Crystal; Space group; Case; Theory; Remark; Result
hydroxylated hexagonal La2O3(0001), with 10.0 OH per nm²; -; reaction OH* + aniline → NHPh* + H2O (surface group's replacement), 1.20 nm² cell; RPBE//r2SCAN+rVV10; "not checked against measurements; the product isn't quite the equation's"; "reaction energy from separated reactants to separated products 0.88 eV; product-complex energy relative to the separated reactants (products adsorbed, not yet desorbed) 0.95 eV; energy required to desorb the gaseous product -0.06 eV"
monoclinic ZrO2; P21/c; Cl on O's site next to Ta on Zr's site, charge -1, spin 1/2, on the O site with 3 Zr at a mean 2.09 Å, about C1 symmetry, nucleus: O with 3 Zr at 2.08 to 2.27 Å and 1 Ta at 2.16 Å, 2.16 Å from the atom with the most spin; HSE06; this charge is never the stable one; "oxygen-17 hyperfine interaction tensor eigenvalue closest to zero 2.05 MHz; ¹⁷O A-tensor eigenvalue of intermediate magnitude 7.14 MHz; largest-magnitude principal value of the ¹⁷O hyperfine tensor -8.27 MHz; core-polarisation term of the isotropic ¹⁷O HFCC 1.90 MHz"